gaseous ReO2F3, name: trifluorodioxorhenium by binary-encounter-Bethe (BEB) theory on G0W0 levels//ωB97X-D3(BJ) (remark: not checked against measurements) -> maximum total electron-impact ionization cross section 10.3 Å², electron ionization (EI) cross-section peak energy 110 eV
product complex of the gas-phase ligand exchange Ni(CH2CHCH2)Cp + GeH4 → NiHCp + GeH3CH2CHCH2, singlet spin state by PBE0-D3(BJ)//ωB97X-D3(BJ) (remark: not checked against measurements) -> relative enthalpy ΔH at 298 K (isolated reactants taken as zero) -4.5 kJ mol⁻¹
OH-terminated α-cristobalite SiO<sub>2</sub>(101) bearing 4.9 single Si–OH groups per square nanometer, Mg atom (in C7H9MgO3; bonded to C, and to 3 O of the surface) of the adsorbed product of the step O-Mg(EtCp)* + O3 → O-Mg(EtCpO3)* (earlier: Mg(EtCp)2 binds at O-H and loses EtCp as EtCpH), surface coverage 0.61 nm⁻² by PBEsol ΔSCF on r2SCAN+rVV10 geometries (remark: not checked against measurements; the product may have lower forms) -> core-level Mg 2p3/2 binding-energy shift (relative to Mg bonded to 10 C in gaseous Mg(EtCp)2) -0.27 eV
diffusion of Ca through the fcc Rh lattice by DFT (PBEsol) (remark: the same calculation in r2SCAN missed its lab check) -> activation energy for diffusion (including any defect formation energy) 3.51 eV